bare W(110), surface W atom (bonded to 10 W, and to Hf and I of the adsorbate; level with the adsorbate-free surface's top heavy atom; one of 4 alike) beside intact adsorbed HfI4, coverage 0.88 per nm² / RPBE ΔSCF on r2SCAN+rVV10 geometries (remark: its lab check passed, but had no case like this; partly dissociated, with a bond stretched by over 18%) / BE(W 4f7/2) relative to the Fermi edge with single-line experimental calibration: 31.07 eV / XPS chemical shift of W 4f7/2 from the substrate component: -0.32 eV